{"compound": "rutile germania", "space_group": "P42/mnm", "system": "Ni_{Ge} defect, charge -2, spin 1, about D2h symmetry, nucleus: Ge with 6 O at 1.80 to 1.93 Å, 3.43 Å from the atom with the most spin, mean of 4 alike", "method": "PBEsol on HSE06 geometries", "germanium-73 quadrupole coupling constant (QCC) [MHz]": 30.5, "atomic spin population (Voronoi partitioning) [electrons]": 0.004}